Calculated properties

Q: What does r²SCAN give for H6 Ir1 Nd1 (No. 166)?
A: The principal EFG component V_zz at the H site is 1.22 ×10²¹ V/m², the EFG asymmetry parameter η at the H site is 0.27, the magnitude of the H quadrupole coupling constant is 0.085 MHz and the position of the highest-frequency peak in the hydrogen NQR spectrum is 0.069 MHz.

Q: What does r²SCAN give for Ga1 Hf1 Pd4 Zn2 (No. 123)?
A: The principal EFG component V_zz at the Hf site is 6.28 ×10²¹ V/m², the EFG asymmetry parameter η at the Hf site is 0.00, the magnitude of the Hf quadrupole coupling constant is 511 MHz, the position of the highest-frequency peak in the hafnium NQR spectrum is 110 MHz, the principal EFG component V_zz at the Pd site is 5.79 ×10²¹ V/m² and the EFG asymmetry parameter η at the Pd site is 0.21.

Q: What does r²SCAN give for Ir2 Sc2 Zn1 (No. 15)?
A: The principal EFG component V_zz at the Sc site is 4.47 ×10²¹ V/m², the EFG asymmetry parameter η at the Sc site is 0.53, the magnitude of the Sc quadrupole coupling constant is 23.8 MHz, the position of the highest-frequency peak in the scandium NQR spectrum is 4.95 MHz, the principal EFG component V_zz at the Zn site is -9.48 ×10²¹ V/m² and the EFG asymmetry parameter η at the Zn site is 0.17.

Task: estimate the r2SCAN+rVV10 result for C8H8Br2N4O2Re (C2/c).
Answer: principal EFG component V_zz at the Re site 47.3 ×10²¹ V/m², EFG asymmetry parameter η at the Re site 0.75, magnitude of the Re quadrupole coupling constant 2219 MHz, position of the highest-frequency peak in the rhenium NQR spectrum 612 MHz, principal EFG component V_zz at the O site -0.52 ×10²¹ V/m² and EFG asymmetry parameter η at the O site 0.94

Task: estimate the r2SCAN+U result for Cr1 Li2 Ni1 O8 P2 (No. 11).
Answer: principal EFG component V_zz at the Ni site -1.64 ×10²¹ V/m², EFG asymmetry parameter η at the Ni site 0.09, magnitude of the Ni quadrupole coupling constant 6.41 MHz, position of the highest-frequency peak in the nickel NQR spectrum 3.21 MHz, principal EFG component V_zz at the Cr site 9.20 ×10²¹ V/m² and EFG asymmetry parameter η at the Cr site 0.10

Q: What does r²SCAN give for Au2 Ca1 O4 (No. 88)?
A: The principal EFG component V_zz at the Ca site is 1.12 ×10²¹ V/m², the EFG asymmetry parameter η at the Ca site is 0.00, the magnitude of the Ca quadrupole coupling constant is 1.10 MHz, the position of the highest-frequency peak in the calcium NQR spectrum is 0.237 MHz, the principal EFG component V_zz at the O site is -14.3 ×10²¹ V/m² and the EFG asymmetry parameter η at the O site is 0.59.

Task: estimate the r2SCAN+rVV10 result for Br4 Hf1 I2 In2 (No. 12).
Answer: principal EFG component V_zz at the Br site 9.53 ×10²¹ V/m², EFG asymmetry parameter η at the Br site 0.25, magnitude of the Br quadrupole coupling constant 71.2 MHz and position of the highest-frequency peak in the bromine NQR spectrum 36.0 MHz

Q: What does r2SCAN+rVV10 give for C4H12I3O2S2Tl (No. 15)?
A: The principal EFG component V_zz at the S site is -20.6 ×10²¹ V/m², the EFG asymmetry parameter η at the S site is 0.41, the magnitude of the S quadrupole coupling constant is 34.5 MHz and the position of the highest-frequency peak in the sulfur NQR spectrum is 17.8 MHz.

Q: What does r²SCAN give for Ca2 Cu4 Ga5 (No. 71)?
A: The principal EFG component V_zz at the Ca site is 1.87 ×10²¹ V/m², the EFG asymmetry parameter η at the Ca site is 0.23, the magnitude of the Ca quadrupole coupling constant is 1.85 MHz, the position of the highest-frequency peak in the calcium NQR spectrum is 0.394 MHz, the principal EFG component V_zz at the Cu site is -1.97 ×10²¹ V/m² and the EFG asymmetry parameter η at the Cu site is 0.48.

Q: What does r2SCAN+U+rVV10 give for TlSrFe2Cl8 (C2/m)?
A: The principal EFG component V_zz at the Fe site is 12.0 ×10²¹ V/m² and the EFG asymmetry parameter η at the Fe site is 0.27.

Task: estimate the r²SCAN result for Cu1 O4 P1 (No. 14).
Answer: principal EFG component V_zz at the P site -0.65 ×10²¹ V/m² and EFG asymmetry parameter η at the P site 0.41

Q: What does r2SCAN+rVV10 give for SnGe3Te4 (R3m)?
A: The principal EFG component V_zz at the Sn site is -1.20 ×10²¹ V/m², the EFG asymmetry parameter η at the Sn site is 0.00, the principal EFG component V_zz at the Ge site is -1.93 ×10²¹ V/m², the EFG asymmetry parameter η at the Ge site is 0.05, the magnitude of the Ge quadrupole coupling constant is 9.16 MHz and the position of the highest-frequency peak in the germanium NQR spectrum is 1.53 MHz.

Task: estimate the r2SCAN+U result for Bi2 Fe1 Mg1 O6 (No. 146).
Answer: principal EFG component V_zz at the Mg site 0.49 ×10²¹ V/m², EFG asymmetry parameter η at the Mg site 0.14, magnitude of the Mg quadrupole coupling constant 2.35 MHz, position of the highest-frequency peak in the magnesium NQR spectrum 0.702 MHz, principal EFG component V_zz at the Fe site 2.86 ×10²¹ V/m² and EFG asymmetry parameter η at the Fe site 0.22

Task: estimate the r²SCAN result for Er1 O2 Sc1 Te1 (No. 11).
Answer: principal EFG component V_zz at the Sc site 3.80 ×10²¹ V/m², EFG asymmetry parameter η at the Sc site 0.76, magnitude of the Sc quadrupole coupling constant 20.2 MHz, position of the highest-frequency peak in the scandium NQR spectrum 4.07 MHz, principal EFG component V_zz at the Te site -4.79 ×10²¹ V/m² and EFG asymmetry parameter η at the Te site 0.47

Q: What does r2SCAN+rVV10 give for ordered Rb0.5K0.5FeSe2 (No. 5)?
A: The principal EFG component V_zz at the Rb site is 1.75 ×10²¹ V/m², the EFG asymmetry parameter η at the Rb site is 0.14, the magnitude of the Rb quadrupole coupling constant is 5.64 MHz, the position of the highest-frequency peak in the rubidium NQR spectrum is 2.83 MHz, the principal EFG component V_zz at the K site is 0.59 ×10²¹ V/m² and the EFG asymmetry parameter η at the K site is 0.43.

Q: What does r²SCAN give for Ir1 Sc3 Te2 Y3 (No. 189)?
A: The principal EFG component V_zz at the Te site is -9.69 ×10²¹ V/m² and the EFG asymmetry parameter η at the Te site is 0.00.

Task: estimate the r2SCAN+rVV10 result for PbSe2 (I4/mcm).
Answer: principal EFG component V_zz at the Pb site 2.91 ×10²¹ V/m², EFG asymmetry parameter η at the Pb site 0.00, principal EFG component V_zz at the Se site 49.4 ×10²¹ V/m² and EFG asymmetry parameter η at the Se site 0.08

Task: estimate the r²SCAN result for Cr4Ni (Fmmm).
Answer: principal EFG component V_zz at the Ni site 1.91 ×10²¹ V/m², EFG asymmetry parameter η at the Ni site 0.46, magnitude of the Ni quadrupole coupling constant 7.48 MHz and position of the highest-frequency peak in the nickel NQR spectrum 3.87 MHz

Q: What does r²SCAN give for cesium strontium fluoride (CsSrF3) (No. 221)?
A: The principal EFG component V_zz at the Cs site is 0.00 ×10²¹ V/m², the principal EFG component V_zz at the Sr site is 0.00 ×10²¹ V/m², the principal EFG component V_zz at the F site is -0.71 ×10²¹ V/m² and the EFG asymmetry parameter η at the F site is 0.00.

Task: estimate the r²SCAN result for O6 Ru1 Sr2 Ti1 (No. 123).
Answer: principal EFG component V_zz at the Sr site 0.21 ×10²¹ V/m², EFG asymmetry parameter η at the Sr site 0.00, magnitude of the Sr quadrupole coupling constant 1.57 MHz, position of the highest-frequency peak in the strontium NQR spectrum 0.261 MHz, principal EFG component V_zz at the Ti site 0.41 ×10²¹ V/m² and EFG asymmetry parameter η at the Ti site 0.00

Q: What does r²SCAN give for Mn4 Ta5 W1 (No. 123)?
A: The principal EFG component V_zz at the W site is 13.5 ×10²¹ V/m² and the EFG asymmetry parameter η at the W site is 0.00.

Q: What does r2SCAN+U give for Ba3 Cu3 In1 O12 Sc3 (No. 23)?
A: The principal EFG component V_zz at the In site is 1.90 ×10²¹ V/m², the EFG asymmetry parameter η at the In site is 0.70, the magnitude of the In quadrupole coupling constant is 35.4 MHz and the position of the highest-frequency peak in the indium NQR spectrum is 5.66 MHz.

Q: What does r²SCAN give for ordered NiSn0.5Ge0.5 (No. 187)?
A: The principal EFG component V_zz at the Ni site is -2.36 ×10²¹ V/m², the EFG asymmetry parameter η at the Ni site is 0.00, the magnitude of the Ni quadrupole coupling constant is 9.24 MHz, the position of the highest-frequency peak in the nickel NQR spectrum is 4.62 MHz, the principal EFG component V_zz at the Sn site is 8.50 ×10²¹ V/m² and the EFG asymmetry parameter η at the Sn site is 0.00.

Task: estimate the r²SCAN result for silver indium tungstate (AgInW2O8) (No. 15).
Answer: principal EFG component V_zz at the Ag site -3.71 ×10²¹ V/m², EFG asymmetry parameter η at the Ag site 0.06, principal EFG component V_zz at the In site 5.07 ×10²¹ V/m², EFG asymmetry parameter η at the In site 0.70, magnitude of the In quadrupole coupling constant 94.6 MHz and position of the highest-frequency peak in the indium NQR spectrum 15.1 MHz